Calculated properties

According to WC, CuCaOSe (space group Cmcm) has a DOS within ~0.2 eV of EF of 0.401 states/eV per atom.
According to DFT-PBEsol, Hf3Ge2 (space group P4/mbm) has a DOS within ~0.2 eV of EF of 0.688 states/eV per atom.
At the DFT-PBE level, Sn2Mn3Sc3 (space group P-6m2) shows a DOS within ~0.2 eV of EF of 0.806 states/eV per atom, an electron spin polarization in an energy window around EF of -34.34 % and a highest spin moment of any atom of 3.156 μB.
According to DFT-PBEsol, Pt3FeB4 (space group Cm) has a DOS within ~0.2 eV of EF of 0.318 states/eV per atom, an electron spin polarization in an energy window around EF of 19.51 % and a highest spin moment of any atom of 0.337 μB.
According to DFT (r2SCAN), In2GaNAs2 (space group P3m1) (at 6 GPa) has a DOS within ~0.2 eV of EF of 0.156 states/eV per atom.
According to DFT-PBEsol, PtRhMo2 (space group Pmm2) ((100) in-plane biaxial strain of +0.8%) has a DOS within ~0.2 eV of EF of 0.892 states/eV per atom, an E_strained − E_unstrained of 2.222 meV per atom and a direction-averaged in-plane stress σip (positive for tension) of 3.112 GPa.
According to DFT-PBEsol, BaMoO3 (space group Cmcm) has a DOS within ~0.2 eV of EF of 0.383 states/eV per atom, an electron spin polarization in an energy window around EF of 12.58 % and a highest spin moment of any atom of 1.037 μB.
According to PW91, Ni4GeSi3 (space group R3) ((0001) in-plane biaxial strain of -1%) has a DOS within ~0.2 eV of EF of 0.363 states/eV per atom.
At the DFT (r2SCAN) level, PbSi4C4Sn (space group P3m1) (on the lattice of GeSi4C4Sn) shows a DOS within ~0.2 eV of EF of 0.226 states/eV per atom.
At the rev-vdW-DF2 level, B4C2Sn (space group R3m) shows a DOS within ~0.2 eV of EF of 0.165 states/eV per atom.
According to DFT-PBEsol, NbVCN (space group P3m1) ((0001) in-plane biaxial strain of +1.5%) has a DOS within ~0.2 eV of EF of 0.556 states/eV per atom, a mean carrier speed at the Fermi energy of 3.503 10⁵ m/s, an E_strained − E_unstrained of 8.856 meV per atom and a direction-averaged in-plane stress σip (positive for tension) of 9.667 GPa.
At the MS2 level, Sn2Ru2Th (space group I4/mmm) (using the ThRu2Ge2 cell parameters) shows a DOS within ~0.2 eV of EF of 0.426 states/eV per atom.
At the DFT (r2SCAN) level, SnCuAuAg (space group P3m1) ((0001) in-plane biaxial strain of -1%) shows a DOS within ~0.2 eV of EF of 0.378 states/eV per atom, a mean carrier speed at the Fermi energy of 9.390 10⁵ m/s and a direction-averaged in-plane stress σip (positive for tension) of -1.365 GPa.
According to DFT-PBE, Sc2PBr2Cl (space group Pmmm) ((010) in-plane biaxial strain of +2%) has a DOS within ~0.2 eV of EF of 0.346 states/eV per atom, an E_strained − E_unstrained of 8.428 meV per atom and a direction-averaged in-plane stress σip (positive for tension) of 2.659 GPa.
According to DFT (LDA), Hf2CN (space group R-3m) (+1% biaxial strain in the (11-20) plane) has a DOS within ~0.2 eV of EF of 0.234 states/eV per atom and a mean carrier speed at the Fermi energy of 8.743 10⁵ m/s.
According to DFT-PBEsol, an ultrathin sheet of VSSe (remark: doubtful) has a DOS within ~0.2 eV of EF of 0.722 states/eV per atom and a highest spin moment of any atom of 0.320 μB.
According to DFT-PBE, ZrHfCo4Si4 (space group C2/m) has a DOS within ~0.2 eV of EF of 0.510 states/eV per atom.
At the WC level, NbC (space group P-6m2) shows a DOS within ~0.2 eV of EF of 0.834 states/eV per atom and a mean carrier speed at the Fermi energy of 3.611 10⁵ m/s.
At the PW91 level, Mo2Hf3N5 (space group R-3m) shows a DOS within ~0.2 eV of EF of 0.438 states/eV per atom.
At the rev-vdW-DF2 level, PbGeCSe (space group P3m1) shows a DOS within ~0.2 eV of EF of 0.346 states/eV per atom and a mean carrier speed at the Fermi energy of 7.930 10⁵ m/s.
At the DFT-PBE level, Si (space group Pm-3m) shows a DOS within ~0.2 eV of EF of 0.435 states/eV per atom and a mean carrier speed at the Fermi energy of 13.24 10⁵ m/s.
According to DFT-PBEsol, CoAuIn5Sn (space group P4mm) (at 1.5 GPa) has a DOS within ~0.2 eV of EF of 0.483 states/eV per atom, an electron spin polarization in an energy window around EF of -3.24 % and a highest spin moment of any atom of 0.620 μB.
At the PW91 level, IrWO4 (space group Cmmm) shows a DOS within ~0.2 eV of EF of 0.291 states/eV per atom.
According to DFT-PBE, CSi3 (space group R3m) has a DOS within ~0.2 eV of EF of 0.183 states/eV per atom and a mean carrier speed at the Fermi energy of 6.501 10⁵ m/s.
According to DFT-PBE, W2GeSi3 (space group Amm2) (remark: doubtful) has a DOS within ~0.2 eV of EF of 0.114 states/eV per atom.
At the DFT-PBE level, AlInTi6C2 (space group P4/mmm) (+4.5% shear deformation between [001] and [100]) shows a DOS within ~0.2 eV of EF of 0.644 states/eV per atom.
According to rSCAN, NbTaSi2 (space group R-3m) (at p = 4 GPa) has a DOS within ~0.2 eV of EF of 0.572 states/eV per atom and a mean carrier speed at the Fermi energy of 5.300 10⁵ m/s.
At the DFT-PBEsol level, TiTaCN (space group P4/mmm) shows a DOS within ~0.2 eV of EF of 0.337 states/eV per atom and a mean carrier speed at the Fermi energy of 8.097 10⁵ m/s.
At the DFT-PBE level, HgCdTe2 (space group P4/mmm) shows a DOS within ~0.2 eV of EF of 0.451 states/eV per atom and a mean carrier speed at the Fermi energy of 7.133 10⁵ m/s.
At the DFT-PBE level, V4ZrHfCo4 (space group Cmmm) shows a DOS within ~0.2 eV of EF of 0.823 states/eV per atom.
According to rev-vdW-DF2, Ge2ScGaTe5 (space group P3m1) has a DOS within ~0.2 eV of EF of 0.385 states/eV per atom.
According to DFT-PBE, Ru2Br3I3 (space group Amm2) ((100) in-plane biaxial strain of +1.6%) has a DOS within ~0.2 eV of EF of 0.787 states/eV per atom.